DFT-PBEsol predicts that tetragonal SrMgAg5 (I-4m2, No. 119) (+1.5% uniaxial deformation along [001], cell otherwise fixed) has a lowest optical phonon at the zone centre (negative if imaginary) of 64.76 cm⁻¹.